* cubic aluminium phosphide [No. 216], keeping the AlAs lattice: B3LYP theoretical direct gap E_g,dir 3.739 eV; vs experiment: unstrained AlP (F-43m): smallest direct gap 3.6 eV (298 K, at zone centre)
* orthorhombic GeSiO4 [No. 20], +1.5% equibiaxial strain in (010): HSE06@PBE theoretical direct gap E_g,dir 6.312 eV